Calculated properties

[HSE06] CsLaTa2O7 (Pmc21): net moment = 0.00 μB per atom
[HSE06] Bi2Cd3OF10 (Pm): calculated least direct gap = 3.98 eV
[r2SCAN+rVV10] PbSn4O10 (P42/mnm), (110) surface: semilocal ionisation energy = 8.02 eV, semilocal electron affinity = 6.96 eV
[r²SCAN] fluorite-type MgF2 (Fm-3m): bulk modulus = 120 GPa [measured: MgF2 (rutile, P42/mnm): bulk modulus 101.6 GPa (isothermal, converted from adiabatic, ultrasonic)]
[r²SCAN] Ti5O4 (I4/m), (100) face: surface energy = 1.60 J/m²
[r²SCAN] Dy3YSe6 (R-3): density = 5.99 g/cm³, energy above competing phases = 51 meV/atom
[r²SCAN] Li6PbCd2O6 (R-3): mean surface energy of the equilibrium shape = 0.48 J/m², flatness of the equilibrium shape = 1, elongation of the equilibrium shape = 1.2, formation energy of a 5 nm particle = -1.575 eV per atom
[r²SCAN] In7Ga16ReN24 (Pm), (12-1) face: surface energy = 1.46 J/m²
[r²SCAN] TiNi2Pt10Zn3 (P4/mmm), (101) surface (remark: on the TiNiPt5Zn side of (101), with the saddle 0.65 eV below the gas): barrier to splitting gaseous H2O in r2SCAN = 0.00 eV
[the study of a defect in HSE06 (on r2SCAN's structures)] Ba2WMoO8 (I-4), La atom occupying a Ba lattice site: dopant donor level below the conduction-band bottom, by HSE06 = 0.75 eV, defect's deepest level by HSE06, from the nearer band edge = 0.75 eV
[r²SCAN] Y9Co8Al7 (Pm), (101) face: surface energy = 1.27 J/m²
[r2SCAN+rVV10] PdSi4Se8 (P-4): volume = 23.9 Å³ per atom
[an optimally tuned hybrid with spin-orbit coupling] Cs4Rb2MgV2PoO8 (P-3m1): calculated band gap = 3.26 eV
[r2SCANh] Ag31SbO16N16S8 (P1): calculated band gap = 1.26 eV
[LDA] Nb5MoC6 (Cmcm): energy of formation = -0.54 eV per atom
[r²SCAN] Ag5Ga6O12 (Pmmn): density = 6.77 g/cm³, energy above competing phases = 47 meV/atom, cohesive energy = 4.26 eV/atom, states at Fermi level = 0.31 per eV per atom